initially bare Al(111), then modified (added F: 4.8 per nm²), recoil ejection of AlF from the surface, kick along the outward normal to the group AlF as a whole, which has 3 Al-F bonds to the surface and whose Al lies 1.63 Å below the highest atom, 0.83 nm² cell at 0 K, one trajectory after a recoil of 9.877 eV; r2SCAN molecular dynamics; outward normal displacement Δz of AlF at 8.36 fs: 0.52 Å; outward normal displacement Δz of AlF at 19.22 fs: 1.06 Å; outward normal displacement Δz of AlF at 31.78 fs: 1.52 Å; outward normal displacement Δz of AlF at 54.12 fs: 2.02 Å; outward normal displacement Δz of AlF at 79.72 fs: 2.50 Å
reaction Mo(CH2CHCH2)Cp(CO)2* + O* → Mo(CH2CHCH2)Cp(CO)* + CO2* on Mo(321); RPBE//rev-vdW-DF2 (remark: an adsorbate's ring lies on the surface, and has nearly left its metal; the barrier may be too low, as DFT didn't follow the whole path); ΔE‡ from the separately adsorbed reactants: 2.29 eV
(101)-oriented alpha-cristobalite SiO₂ with a silanol number of 4.9 OH/nm2 (all single silanols), reaction O-Si(OEt)3* + H2 → O-SiH(OEt)2* + EtOH (co-reactant's ligand exchange; following O-H* + Si(OEt)4 → O-Si(OEt)3* + EtOH; the grafted Si is bonded to one O of the surface), 1.63 nm² surface cell; rev-vdW-DF2//r2SCAN+rVV10 (remark: not checked against measurements); energy of adsorption of the unreacted species (exothermic taken as negative): -0.06 eV; E_rxn (non-interacting reactants to non-interacting products): 1.25 eV; pre-desorption reaction energy E_rxn (vs. separated reactants): 0.77 eV; energy cost of releasing the product molecule from the surface into the gas phase: 0.48 eV
the aqueous cleavage of the Si-Ge bond of SiF3-Ge(SiH3)3 (a cluster model of SiGe) by F⁻, 3 further explicit waters, etchant at 1 mol/L, associative path; ωB97M-V/SMD//B3LYP-D4 (remark: this method missed its lab check; no saddle was found, so a constrained structure stands in for it); G(TS1) − G(separated reactants) for Si–F formation at 25 °C: 26.3 kJ/mol
bare bixbyite In2O3(111), N atom (bonded to 2 C and Si, and to In of the surface) of intact adsorbed SiMe3(NMe2), coverage 0.56 per nm²; HSE06 ΔSCF on r2SCAN+rVV10 geometries (remark: not checked against measurements); ΔBE(N 1s) vs. N bonded to 2 C and 1 Si in Me3SiNMe2(g): 0.96 eV
CH₄* dissociation into CH₃* + H* on ScSi(010) (Sc/Si termination, c < a < b setting); rev-vdW-DF2 (remark: not checked against measurements); energy of reaction with all species adsorbed separately: 0.01 eV
amorphous Ga2O3, O atom (bonded to 3 Ga; 3.03 Å from the defect) at interstitial H (charge -1; as H on metal; nearest metals Ga at 1.5 Å, Ga at 2.5 Å, Ga at 2.8 Å, Ga at 3.0 Å and Ga at 3.2 Å); r2SCAN (remark: not checked against measurements; a learned potential made the glass; usually not the lowest form at this charge; includes a lasting rearrangement of the glass; without the cell's charged background, about 0.2 eV higher per unit of positive charge; with the core hole its sign may differ); initial-state O 1s core-level binding energy shift relative to the O average in the defect-free film: 0.15 eV; initial-state O 1s core-level binding energy shift relative to the same atom in the defect-free structure: -0.24 eV
hydroxylated α-Al2O3(0001), with 15.3 bridging OH per nm², reaction O-WCl4* + H2O → O-WCl3(OH)* + HCl (co-reactant's ligand exchange; following O-H* + WCl5 → O-WCl4* + HCl; the grafted W is bonded to one O of the surface), 1.37 nm² cell; r2SCAN+rVV10 (remark: this method missed its lab check on barriers); activation barrier relative to the adsorbed state: 0.87 eV; ΔETS with reactants at infinite separation as reference: 0.15 eV; reverse barrier from the adsorbed products: 0.49 eV; Ea,overall incl. desorption (largest energy increase from any state to a later one): 0.93 eV
HfO₂ (polar orthorhombic Pca2₁) doped with Gd on 6.25% of the cation sublattice and charge-balanced by vacancies on 1.56% of O sites, (001) epitaxial film, biaxial strain of -2%, alloy modelled by one Hf₃₀Gd₂O₆₃ SQS, spatially uniform switching where the spacer layers turn polar and the polar layers turn into spacers; PBEsol (remark: not checked against measurements); polarization switching barrier: 64.7 meV per formula unit; energy difference between the reversed and initial states at fixed dopant positions: 24.7 meV per formula unit; c-axis spontaneous polarization, half the polarization change on switching: 55.3 μC cm⁻²
Ru(0001) (clean), band of the rock of CH3 bonded to C (mixed with the symmetric N-C stretch of CH bonded to two C and N; the 4th highest in wavenumber of 5 such; one mode per cell) at the reacting site after the step SiH3(NiPr2) → SiH3* + NiPr2*, 1.0 nm² supercell; PBEsol (remark: such values missed their lab check in r2SCAN+rVV10; the product may have lower forms); harmonic vibrational wavenumber ν̃: 644 cm-1
polar tetragonal (P4mm) PbTiO₃(001) slab between the (001) faces of two short-circuited aluminum electrodes, 16 cation planes, lower termination TiO₂, upper termination PbO, face-centered cubic Al epitaxially strained to the film, no intermixing, single domain, P away from the lower interface; r2SCAN+rVV10 (remark: not checked against measurements; carriers spilled into the film in r2SCAN+rVV10, so barriers and fields reflect a pinned band edge, not the interface); out-of-plane internal field E_int in the film (positive if parallel to the polarization): 1.7 MV/cm
amorphous In-Ga-Zn oxide (In:Ga:Zn = 3:2:1), In atom (bonded to 6 O; 3.35 Å from the defect) at interstitial H (charge +1; as a hydroxyl; nearest metals Zn at 2.4 Å, Ga at 2.5 Å, Zn at 2.5 Å, In at 2.9 Å and In at 3.1 Å); LAK on r2SCAN geometries (remark: such values missed their lab check, which had only other elements; a learned potential made the glass); ¹¹⁵In nuclear quadrupole coupling constant (C_Q): 116 MHz